First-principles data

1. bare cubic TaN(100), distorted, surface Ta atom (bonded to H and 5 N; 0.5 Å below the adsorbate-free surface's top heavy atom) beside reacted H2S (split into SH (on Ta) and H (on Ta)), coverage 0.65 per nm²: r2SCAN+rVV10 (remark: the thin slab distorts; the surface is metastable, as it has a lower form; other products may be lower) interatomic distance between bonded Ta and H atoms 1.78 Å, length of the shortest tantalum–nitrogen bond 2.10 Å, max. Ta-N bond distance 2.36 Å
2. ionizing collision of an electron with a free SiFBrI molecule producing SiFI + Br⁺ + 2e: r2SCAN-D4//ωB97X-D3(BJ) (remark: not checked against measurements) thermochemical threshold at 0 K 14.29 eV
3. gaseous Cu(allyl), name: (allyl)copper: CCSD(T)//ωB97X-D3(BJ) (remark: not checked against measurements) IP_vert 7.94 eV, AIE 7.33 eV, vertical first electron affinity 0.57 eV, adiabatic electron affinity including structural rearrangement of the anion 0.62 eV, vertical detachment energy of the rearranged anion 0.68 eV
4. amorphous SiO2 with 4.1 OH/nm², reaction [C5H8O2]H* + RuO4 → [C5H8O2]ORuO2(OH)* at a full inhibitor layer of pivalic acid (bound by tBuCOOH + OH* → C5H9O2* + H2O; 2.8 per nm²), 1.45 nm² cell, gas at 10 Pa: transition-state theory on HSE06-D3(BJ)//r2SCAN+rVV10 (remark: not checked against measurements; one patch of a glass that a learned potential made; the slab has a lower form; with estimated vibrations) base-10 logarithm of the per-site net rate in s⁻¹ at 150 °C, assuming no competing reactions -9.2, base-10 logarithm of the per-site net rate in s⁻¹ at 250 °C, assuming no competing reactions -7.3, base-10 logarithm of the per-site net rate in s⁻¹ at 350 °C, assuming no competing reactions -6.0
5. N2 adsorbed on the amorphous Al2O3 surface carrying 7.2 OH per square nanometre, coverage 0.90 per nm², intact: rev-vdW-DF2//r2SCAN+rVV10 (remark: not checked against measurements; one small patch, and a learned potential made the glass; the surface is metastable, as it has a lower form) adsorption energy, negative when adsorption is favourable -0.18 eV
6. a single Rh adatom on Rh(111) with a quarter monolayer of Cl: RPBE (remark: the same calculation in r2SCAN+rVV10 missed its lab check on metal adatoms; the added element's arrangement is assumed) energy of adsorption from the free atom (negative for stable adsorption) -3.872 eV
7. gaseous CF3CH=CHF, name: (E)-1,3,3,3-tetrafluoropropene: CCSD(T)//ωB97X-D3(BJ) (remark: the ion is at best metastable) adiabatic electron affinity EA_ad -0.46 eV
8. an isolated pair of neutral Ga and Y atoms, lowest electronic state found, classical scattering by the repulsive part of the potential, Y striking Ga at rest, by laboratory energy: scalar-relativistic r2SCAN (remark: not checked against measurements) −(1/N)(dE/dx)_n at E = 228 eV 479 eV Å², −(1/N)(dE/dx)_n at E = 683 eV 872 eV Å², −(1/N)(dE/dx)_n at E = 2275 eV 1590 eV Å², −(1/N)(dE/dx)_n at E = 6825 eV 2530 eV Å²
9. a regular O atom near the interface of amorphous Al2O3 on β-Ga2O3(-201), 2.6 Å into the amorphous Al2O3 from interface 2, total charge +1, reaction: O-H → H on another O, sought towards the channel's middle: r²SCAN (remark: one path at one site in one model; not checked against measurements) forward reaction barrier 0.22 eV
10. H2O adsorbed on Ge(111), with one Cl on each top Ge atom, coverage 0.80 per nm², intact: r2SCAN+rVV10 shortest nonbonded H···Cl distance between adsorbate H and surface Cl 2.75 Å, largest change in O-H bond length on adsorption 0.002 Å
11. Si27C18O45H54 model of porous organosilicate glass (SiCOH) with two methyls for every three silicon atoms, one CH4 molecule, at one cell's lowest site, centred 2.9 Å from the nearest atom of the undisturbed glass, closest contacts H to H 2.53 Å and H to H 2.56 Å, at rest: r2SCAN+rVV10 (remark: the glass is a bond-switching model) 7th highest harmonic eigenfrequency of the guest with the glass immobilised 1320 cm-1, 8th highest harmonic eigenfrequency of the guest with the glass immobilised 1310 cm-1, 9th highest harmonic eigenfrequency of the guest with the glass immobilised 1310 cm-1, 10th highest harmonic eigenfrequency of the guest with the glass immobilised 150 cm-1, 11th highest harmonic eigenfrequency of the guest with the glass immobilised 130 cm-1, 12th highest harmonic eigenfrequency of the guest with the glass immobilised 80 cm-1
12. the aqueous cleavage of the Si-Si bond of Si(GeH3)2(OH)-SiH3 (a cluster model of SiGe) by water, 3 further explicit waters, in pure water, direct path with no adduct: ωB97M-V/SMD//B3LYP-D4 (remark: this method missed its lab check) gas-phase electronic term ΔE‡_gas of the Gibbs energy of activation at 25 °C 139.6 kJ mol⁻¹, continuum solvation contribution to the Gibbs energy of activation at 25 °C -77.4 kJ mol⁻¹, zero-point energy contribution to the Gibbs free energy of activation at 25 °C 0.6 kJ mol⁻¹, thermal enthalpy term in the activation free energy at 25 °C -0.5 kJ mol⁻¹, activation entropy term −TΔS‡ at 25 °C 42.5 kJ mol⁻¹
13. beta-Si3N4 in P63/m: HSE06 (partly with r2SCAN force constants) highest phonon frequency ν_max 34.5 THz, speed of sound of the slow TA branch averaged over all directions 6.10 km s⁻¹, direction-averaged v_FT 6.97 km s⁻¹, orientation-averaged P-wave velocity V_P 11.5 km s⁻¹
14. decomposition of surface-bound MoO(OH) to surface-bound MoO and OH on silicon-terminated Mo5Si3(110): harmonic transition-state theory on optB88-vdW//rev-vdW-DF2 (remark: the same calculation in rev-vdW-DF2 missed its lab check on barriers; only an estimate, as no saddle converged) log10(k_1/s⁻¹), forward step, T = 200 °C 7.9, log10(k_1/s⁻¹), forward step, T = 300 °C 8.7, log10(k_1/s⁻¹), forward step, T = 400 °C 9.3, log10 k_b (s⁻¹ per site, unit coverages) at 300 °C 11.0
15. Ru(0001)-(2×2) with 0.25 ML of O in hcp sites, Br atom (bonded to Hf, and to Ru of the surface) of intact adsorbed HfBr4, coverage 0.99 per nm²: r2SCAN+rVV10 (remark: partly dissociated, with a bond stretched by over 18%; a bond of the surface opens) interatomic distance between bonded Br and Hf atoms 2.64 Å, interatomic distance of the Br-Ru bond (adsorbate to substrate) 2.63 Å, height along the surface normal, measured from the adsorbate-free slab's topmost heavy atom 1.4 Å
16. Ti_Mo–H_ad complex in free-standing monolayer 2H-MoTe2: rev-vdW-DF2 (remark: the same atoms are lower as another defect; not checked against measurements) formation energy when neutral (from hcp Ti, H2 gas and bcc Mo) 0.00 eV
17. Sn(NMe2)4 adsorbed on bare anatase TiO2(101), coverage 0.52 per nm², intact: rev-vdW-DF2//r2SCAN+rVV10 (remark: not checked against measurements) adsorption energy, negative when adsorption is favourable -2.09 eV
18. wurtzite ZnO with Na on 25% of the cation sites and Ga on 25% of the cation sites, stress-free, one quasi-random Zn24Na12Ga12O48 cell: HSE (remark: not checked against measurements) low-frequency dielectric constant for E ⊥ c, clamped cell 9.25, clamped static relative permittivity along the c axis 8.85
19. InGaZnO4 (amorphous, low density, 5.24 g/cm³), O atom (bonded to 2 Ga and 1 Zn; 3.71 Å from the defect) at interstitial H (charge +1; as a hydroxyl; nearest metals Ga at 2.5 Å, Zn at 2.5 Å, Zn at 2.9 Å, In at 3.1 Å and In at 3.4 Å): r²SCAN (remark: such values missed their lab check; a learned potential made the glass) ¹⁷O NMR quadrupolar coupling parameter C_Q 3.73 MHz, quadrupolar asymmetry 0.55
20. hcp calcium in P6_3/mmc: RPBE + Boltzmann transport phonon-limited electron mean free path at 295 K along the a axis, calculated as ρλ divided by the phonon-limited resistivity 24.6 nm, c-axis electron mean free path at 295 K, ρλ/ρ_ph 22.5 nm, current-weighted average electronic mean free path in the a direction at 295 K 32.9 nm, current-weighted electron MFP along c at 295 K 27.1 nm
21. monoclinic hafnium oxide, Li(Hf), net spin 3 μB at charge +2 and 2 μB at charge +1: r²SCAN (remark: the same atoms are lower as another defect; the spin is unsure; one charge would lose its carrier to a band; depends on the cell's size; the host also self-traps holes; from an extrapolated curve; such barriers missed their lab check, and real ones can be far lower) Marcus activation energy for hole capture by the defect in charge state +1 0.20 eV
22. 4H-silicon carbide, F(C), 4H polytype, charge 0, spin 1/2, on the quasi-cubic site of C, about Cs symmetry, nucleus: Si with 4 C at 1.88 to 1.89 Å, 2.87 Å from the atom with the most spin, mean of 2 alike: PBEsol on HSE06 geometries (remark: the isotropic part lacks core polarization) ²⁹Si isotropic hf coupling (A_xx + A_yy + A_zz)/3 -16.5 MHz, ²⁹Si anisotropic hyperfine parameter b (with A∥ = a + 2b) -0.57 MHz
23. the reaction CH3CH2CHC* → CH3CHCHC* + H* on Al-terminated RuAl(100): rev-vdW-DF2 carbon-hydrogen distance in the activated complex (bond being broken) 1.84 Å, transition-state imaginary-mode wavenumber with immobile slab atoms, sign dropped 381 cm-1, net atomic Bader charges summed over the adsorbate in the transition state -1.94 e, zero-point energy correction to the forward activation energy -0.16 eV
24. aqueous Si-Cl hydrolysis on post-halogen-etch Si (Si(SiH3)3-Cl cluster) with H3O⁺ as the acid, 3 further explicit waters, etchant at 1 mol/L, associative path: B3LYP-D4/C-PCM (remark: this method missed its lab check; probably too high, as the hydronium must stay beside the bond) free-energy increase ΔG at 25 °C between the two states identified by ωB97M-V as setting the barrier 89.4 kJ mol⁻¹